Computed values

1. polar orthorhombic (Pca21) Hf0.5Zr0.5O2 with Lu on 6.25% of the cation sites and compensating vacancies on 1.56% of the O sites, (111) film at 0% biaxial strain, one quasi-random Hf15Zr15Lu2O63 cell: r2SCAN+rVV10 (remark: not checked against measurements) direction-averaged clamped-strain static permittivity 22.6, static dielectric constant normal to the film at fixed strain 22.3, mean electronic dielectric constant 4.83, static dielectric constant for E ∥ a (long axis), clamped cell 19.7, strain-clamped static dielectric constant εbb 23.9, low-frequency dielectric constant along [001], the polar axis, at constant strain 24.2
2. clean (100) surface of TiN, surface N atom (bonded to 5 Ti, and to Hf of the adsorbate; 0.1 Å above the adsorbate-free surface's top heavy atom) beside the adsorbed product of the step HfCl4 → HfCl3* + Cl*, areal coverage of 0.86 per square nanometer: PBEsol ΔSCF on r2SCAN+rVV10 geometries (remark: its lab check passed, but had no case like this; the program warned about the relaxation's electronic state; the product may have lower forms) binding energy of the N 1s photoemission line (zero at the Fermi level, calibrated using one measured line) 397.87 eV, ΔEB(N 1s) relative to the substrate line 0.44 eV